Calculated properties

With PBE0-D3(BJ)//ωB97X-D3(BJ), we obtain for the gas-phase dissociative electron attachment e⁻ + Zr(GeH3)(NMe2)3 → Zr(GeH3)(NMe2)2 + NMe2⁻ (remark: not checked against measurements) an Eth (thermochemical, 0 K) of 3.48 eV.
With GGA-PBEsol, we obtain for the band of the symmetric Si-C stretch of CH3 bonded to Si (one mode per cell) at the reacting site after the step SiMe2(NMe2)2 → SiMe2(NMe2)* + NMe2* on bare α-Al2O3(0001) (1.4 nm² cell) (remark: not checked against measurements; other bonds also changed, which the equation doesn't show; the product may have lower forms) an out-of-plane IR intensity per cell of 12 km/mol.
With harmonic transition-state theory on RPBE//rev-vdW-DF2, we obtain for the dissociation of adsorbed SiBr₄ into adsorbed SiBr₃ and Br on Mo/Si-terminated tetragonal MoSi₂(110) (remark: the barrier may be too low, as DFT didn't follow the whole path) a decadic logarithm of the forward rate coefficient in s⁻¹ at 200 °C of 9.1, a decadic logarithm of the forward rate coefficient in s⁻¹ at 300 °C of 9.6, a decadic logarithm of the forward rate coefficient in s⁻¹ at 400 °C of 10.0, a log10 kb (s⁻¹ per site, unit coverages) at 300 °C of 4.0 and a common logarithm of the reaction probability per molecule striking the surface from the gas at 300 °C of 0.0.
Calculations on an N atom (in C4H13N2Si; bonded to 2 C and Si; accepting an H bond from O) of the adsorbed product of the step O-H* + SiH(NMe2)3 → O-SiH(NMe2)2* + HNMe2 on Ge(100)-(2×1), with one OH and one H on each dimer, and every OH on the same side of the row (coverage 0.78 per nm²) with PBEsol ΔSCF on r²SCAN+rVV10 geometries (remark: its lab check passed, but had no case like this; the product may have lower forms) yield a N 1s core-level binding energy (CLBE, from the surface's pre-adsorption vacuum level, aligned to one measured peak) of 403.63 eV.
Calculations on EtSH adsorbed on Pt(111), with a quarter layer of O in fcc hollows (2×2) (undissociated, 0.94 molecules/nm²) with rev-vdW-DF2 yield a shortest bond from adsorbate S to surface Pt of 2.34 Å.
With r²SCAN, we obtain for an O atom (bonded to 1 In, 1 Ga and 1 Zn; 2.95 Å from the defect) at an O vacancy holding one H (charge -1; as H on metal; the missing O was bonded to 1 In, 2 Ga and 1 Zn; nearest metals Zn at 1.9 Å, Ga at 1.9 Å, In at 2.5 Å, Ga at 2.9 Å and Ga at 3.1 Å) in amorphous InGaZnO4 (remark: not checked against measurements; a learned potential made the glass; it may ionize in a larger cell; metals trap two of the electrons, and in HSE06 such forms are almost never as stable as charge +1; includes a lasting rearrangement of the glass; without the cell's charged background, about 0.2 eV higher per unit of positive charge; with the core hole its sign may differ) an O 1s BE shift (initial state only) vs. mean O BE of the defect-free film of -0.18 eV and a defect-induced initial-state shift in the O 1s binding energy of the same atom of -0.06 eV.
Calculations on hydrolysis of the Si–N bond in the silicon nitride cluster model Si(NH₂)₃-NH₂ by water in aqueous solution (microsolvated by 4 additional waters, in pure water, associative channel, not the lowest located) with r²SCAN-D4/SMD//B3LYP-D4 (remark: this method missed its lab check; ωB97M-V's Si-N barriers are far below those from measured etch rates) yield an overall free-energy barrier ΔG‡ (25 °C, largest climb from the reactants or any earlier minimum) of 63.2 kJ/mol.
Calculations on a polar o-phase (Pca21) Hf₀.₅Zr₀.₅O₂ (111) layer between two grounded Pt (111) contacts (6 cation planes thick, ordered alloy, fcc Pt strained to fit the film, abrupt single-domain model, polarization counted from cubic fluorite, with 1/2 O added for each outermost cation at its top interface, polarized away from the top interface) with LDA on r²SCAN+rVV10 geometries (remark: not checked against measurements; an electrode reconstructed; an electrode reconstructed in the reference capacitor; includes any change in the interface's reconstruction) yield a formation energy of the O-rich interface from the stoichiometric one, referenced to O₂ at 0 K without correction of -1.11 eV per O added.
With HSE, we obtain for a Ge dangling bond (backed by three Ge) with added F near the interface of GeO2 on Ge(001) (model 2) (2.3 Å into the Ge from interface 1) (remark: one site in one model; shallow levels aren't counted; a lower structure may be missing) a stable charge state throughout the Ge band gap of 0.00 e.
With DD-PBE0 on HSE06 geometries, we obtain for a cobalt atom occupying an yttrium lattice site in C-type Y₂O₃ (charge +2, spin 3, on the Y site with 6 O at a mean 2.28 Å, about C1 symmetry, nucleus: Co with 4 O at 1.83 to 1.85 Å, part of the defect and with the most spin) (remark: transition-metal guests' couplings missed their lab check; a lower, rearranged state exists; the orbital term is left out, and may be large) an isotropic HFC a_iso for cobalt-59 of -143 MHz and an anisotropic ⁵⁹Co hyperfine parameter b (A∥ = a + 2b) of 1.26 MHz.
With RPBE, we obtain for Th diffusion along the coincidence interface of Ir(111) with bcc Ta(110) (matched at 6:5 surface cells, rotated by 19.5°, Ta strained by 0.8% and -1.3%) (remark: the same calculation in r2SCAN missed its lab check; an idealized interface; may depend on the cell's width) a sum of migration energy along [1̄01] and any defect formation energy of 2.14 eV, a sum of migration energy along [12̄1] and any defect formation energy of 2.14 eV, an activation energy difference relative to bulk diffusion, along the easiest direction of -0.72 eV and a minimum Qgb plus segregation energy, relative to lattice diffusion of -1.37 eV.
With PBEsol on r²SCAN geometries, we obtain for vacancy-mediated migration of lithium in cubic RuTi in Pm3̄m, no. 221 (substitutional on the Ru site, paired with V_Ru) (remark: not checked against measurements) an impurity–vacancy binding energy (positive if attractive) of 0.04 eV.
With PBE0-D3(BJ) on r²SCAN+rVV10 geometries, we obtain for the reaction Si-Si + CH3OH → Si-OCH3 + H-Si of one molecule with one Si-Si bond in Si₄₀C₄₄H₆₀ model of a-SiC:H at 42 at% H (attack on Si bonded to 3 C and 1 Si at one representative 2.38 Å bond, displacing Si bonded to 3 C and 1 Si at 97°, 109° and 115° to the breaking bond) (remark: the glass is a bond-switching model) a theoretical Eg(Γ) before the molecule arrives of 4.67 eV, a theoretical Γ-point electronic gap of the cell in the initial state (molecule in place, not yet reacted) of 4.67 eV, a theoretical Eg(Γ) at the transition state of 4.14 eV and a theoretical cell bandgap at the Γ point after the reaction of 4.69 eV.
With r²SCAN+rVV10, we obtain for the band of the symmetric C-H stretch of CH3 bonded to C (2 modes per cell) at the reacting site after the step ZnEt* → Zn* + Et* (earlier: ZnEt2 dissociates at its bond to Et) on bare Ir(111) (1.0 nm² cell) (remark: not checked against measurements; noisy force constants; the product may have lower forms) an out-of-plane IR intensity per cell of 2.9 km/mol.
Calculations on O on P's site at the In core of the perfect 60° dislocation in InP in F-43m (Burgers vector 1/2⟨110⟩, line along ⟨110⟩, glide plane (111), core structure: glide set, with a 5/7 ring and a single period, one defect per 16.7 Å of line) with r²SCAN (remark: this method missed its lab check in Si) yield an Eb to the dislocation (q = 0, Eb > 0 attractive) of 1.10 eV.
With rev-vdW-DF2, we obtain for the reaction Al(CH3CH(CH2)CH3)2(iPr-amd)* → Al(CH3CH(CH2)CH3)2* + iPr-amd* on Al-terminated Ni2Al3(10-11) (iPr-amd: N,N'-diisopropylacetamidinate) (remark: the barrier may be far too high, as the path may not begin at the reactant's lowest pose) a stretched Al-N bond length in the TS geometry (bond breaking) of 2.52 Å, a magnitude of the TS imaginary frequency with the slab atoms held fixed of 70 1/cm, a net Bader charge on the adsorbate in the activated complex of -1.03 e and a zero-point vibrational energy correction to the forward reaction barrier of 0.03 eV.
Calculations on the aqueous cleavage of the Si-N bond of SiH(OH)2-NHSiH3 (a cluster model of silicon nitride) by HF with H3PO4 (3 further explicit waters, etchant at 1 mol/L, its parts already together, associative path) with ωB97M-V/SMD//B3LYP-D4 (remark: this method missed its lab check) yield an electronic energy ΔE of the prereaction complex referenced to the free reactants of -45.4 kJ/mol, an electronic energy of TS1 (Si–F bond formation and 2 H transfers) relative to the separated reactants of -34.2 kJ/mol, a ΔE_elec of the intermediate (adduct) vs. separated reactants of -94.6 kJ/mol and an electronic energy of the product complex relative to the isolated reactants of -123.4 kJ/mol.
With LDA, we obtain for orthorhombic Hf₀.₅Zr₀.₅O₂ (space group Pbca, antipolar) (in-plane lattice fixed to the polar phase's (011) plane at 0% biaxial strain, most stable orientation of this phase, one Hf₁₆Zr₁₆O₆₄ special quasirandom structure) (remark: not checked against measurements) an energy relative to the polar orthorhombic Pca2_1 film of -15.6 meV per formula unit.
With r²SCAN, we obtain for the (011̄2) hexagonal TaN surface in P6̄m2, no. 187 (tantalum atom 1.89 Å under the outermost atom on the N-terminated face of a relaxed 16.3 Å WC-type slab, 1×1 surface unit cell, cut between layers 0.42 Å apart, back face Ta-terminated) (remark: r2SCAN probably overstates the clean faces' magnetism) an out-of-plane displacement Δz from the bulk site (positive outward) of 0.11 Å, an in-plane shift Δr∥ from the bulk lattice site of 0.02 Å, a Bader effective charge Q of 1.84 e, a d_min(Ta-N) of 2.129 Å and a site-resolved magnetic moment of 0.00 Bohr magnetons.
Calculations on Br trapped at a vacancy of Ir in IrSi in Pnma (Br next to 6 Si and 1 Ir) with r²SCAN yield a Br vibrational energy ħω (lowest of three modes, frozen host lattice) of 22 meV, an intermediate ħω of the three localized Br modes in a rigid host lattice of 24 meV and a highest vibrational mode energy ħω of Br (host atoms fixed) of 27 meV.
Calculations on a PbZr₀.₅Ti₀.₅O₃(001) thin-film capacitor (polar tetragonal P4mm phase) with Ni-terminated NiAl(001) electrodes at zero bias (short circuit) (17 cation planes thick, ending in (Zr,Ti)O2, ordered alloy, CsCl-type NiAl strained to fit the film, abrupt single-domain model) with RPBE on r²SCAN+rVV10 geometries (remark: the same calculation in HSE06 missed its lab check; carriers spilled into the film in r2SCAN+rVV10, so barriers and fields reflect a pinned band edge, not the interface) yield an electron Schottky barrier height with polarization pointing away from the interface of 1.11 eV, an n-type Schottky barrier with polarisation pointing towards the interface of -0.16 eV, a p-type SBH (polarization away from the interface) of 1.40 eV and a hole Schottky barrier height with polarization pointing toward the interface of 2.67 eV.
Calculations on a Ga dangling bond (backed by three As) near the interface of Al2O3 on In0.5Ga0.5As(110) (1.2 Å into the In0.5Ga0.5As from interface 1, the upper (110) face of In0.5Ga0.5As against Al2O3, total charge 0, reaction: Ga• + NH3 → Ga-NH2 + H) with HSE (remark: one path at one site in one model; the dangling bond's spin starts on another atom; the released atom ends up bonded, not free; not checked against measurements) yield an energy of the initial state with respect to the neutral dangling bond plus free NH₃ of 0.15 eV, a TS energy referenced to the separated reactants, neutral dangling bond and gas-phase NH₃ of 1.30 eV and an EFS − E(DB⁰) − E(NH₃, gas) of -0.52 eV.
With HSE, we obtain for near-interfacial nitrogen vacancy in the Si₃N₄/GaN(11̄00) system (0.5 Å deep in GaN from interface 2, site coordinated by 3 Ga and 1 Si) (remark: one site in one model; one charge is only metastable; this method missed its lab check; includes rebonding) a vertical transition level relative to the valence band maximum of GaN, q = -2 → -1 of 2.82 eV, an ionic relaxation energy in charge state -1 after a vertical transition from charge state -2 of 1.40 eV and a ΔQ = (Σ mi ΔR_i²)^½ between charge states -1 and -2 of 6.6 amu^½ Å.
With r²SCAN+rVV10, we obtain for (Sr, Sn)-codoped w-GaN with Sr on 16.7% and Sn on 16.7% of cation sites (no applied stress, one SQS realization with cell contents Ga₃₂Sr₈Sn₈N₄₈) (remark: this method missed its lab check; the gap is narrow, which makes responses unsure) an ordinary component of the high-frequency dielectric tensor, E ⊥ c of 6.39 and an electronic dielectric constant along [0001] of 6.53.